Computed values

[CHGNet 0.3.0 (machine-learned potential)] TaLaBa2O6 (space group C2/m), +1% uniaxial strain along [100]: mean atomic volume = 16.7 Å³/atom